DFT results

CaMnSb3 [Pbcm]; Meep, on r2SCAN; dense L/S contrast of the mask 92.8 %; reticle-induced offset in best focus between two pitches 12.0 nm